DFT results

DFT-r2SCAN gives tetragonal Sc$_{5}$ZrPt$_{4}$ [P4/mmm] (remark: metallic, and in good metals electrons carry most of the heat) a Pugh ratio (K/G) of 2.65, a P-wave velocity V$_{P}$ of 4.32 km/s, a v$_{t}$ of 2.16 km/s, an average sound speed v$_{avg}$ of 2.42 km/s, a Debye temperature of 271 K and a minimum phonon thermal conductivity of 0.68 W m⁻¹ K⁻¹. DFT-r2SCAN predicts that trigonal BaSiTeO$_{6}$ [P-31c] has a Pugh ratio (K/G) of 2.07, a P-wave velocity V$_{P}$ of 6.11 km/s, a v$_{t}$ of 3.31 km/s, an average sound speed v$_{avg}$ of 3.69 km/s, a Debye temperature of 457 K and a minimum phonon thermal conductivity of 1.2 W m⁻¹ K⁻¹. r2SCAN+rVV10 predicts that orthorhombic Rb$_{2}$CuCl$_{4}$ (rubidium tetrachlorocuprate(II)) [Cmce] has a Pugh ratio (K/G) of 2.34, a P-wave velocity V$_{P}$ of 3.21 km/s, a v$_{t}$ of 1.68 km/s, an average sound speed v$_{avg}$ of 1.88 km/s, a Debye temperature of 185 K and a minimum phonon thermal conductivity of 0.40 W m⁻¹ K⁻¹. DFT-r2SCAN predicts that trigonal CaIr$_{2}$O$_{6}$ [P-31m] has a Pugh ratio (K/G) of 2.33, a P-wave velocity V$_{P}$ of 4.85 km/s, a v$_{t}$ of 2.53 km/s, an average sound speed v$_{avg}$ of 2.83 km/s, a Debye temperature of 360 K and a minimum phonon thermal conductivity of 1.0 W m⁻¹ K⁻¹. DFT-r2SCAN gives KBrF6 [R-3m] a Pugh ratio (K/G) of 2.21, a P-wave velocity V$_{P}$ of 3.23 km/s, a v$_{t}$ of 1.72 km/s, an average sound speed v$_{avg}$ of 1.92 km/s, a Debye temperature of 231 K and a minimum phonon thermal conductivity of 0.61 W m⁻¹ K⁻¹. r2SCAN+rVV10 gives BaBi5 [Immm] (remark: metallic, and in good metals electrons carry most of the heat) a Pugh ratio (K/G) of 3.93, a P-wave velocity V$_{P}$ of 2.32 km/s, a v$_{t}$ of 1.01 km/s, an average sound speed v$_{avg}$ of 1.14 km/s, a Debye temperature of 105 K and a minimum phonon thermal conductivity of 0.23 W m⁻¹ K⁻¹. DFT-r2SCAN predicts that tetragonal Ba$_{2}$Au$_{3}$GaAl$_{4}$ [P-4m2] (remark: metallic, and in good metals electrons carry most of the heat) has a Pugh ratio (K/G) of 2.49, a P-wave velocity V$_{P}$ of 3.74 km/s, a v$_{t}$ of 1.91 km/s, an average sound speed v$_{avg}$ of 2.15 km/s, a Debye temperature of 226 K and a minimum phonon thermal conductivity of 0.53 W m⁻¹ K⁻¹. r2SCAN+rVV10 predicts that triclinic C$_{13}$H$_{11}$N$_{3}$O [P-1] has a Pugh ratio (K/G) of 2.27, a P-wave velocity V$_{P}$ of 3.86 km/s, a v$_{t}$ of 2.04 km/s, an average sound speed v$_{avg}$ of 2.28 km/s, a Debye temperature of 322 K and a minimum phonon thermal conductivity of 1.0 W m⁻¹ K⁻¹.